DFT results

orthorhombic Dy2Se3 (dysprosium sesquiselenide) (Pnma, No. 62)
functional: HSE06
remark: 4f levels left out
computed band gap: 1.0 eV

KCoCrF6 (P-1)
functional: r2SCAN+U
conduction-band effective mass: 2.60 m₀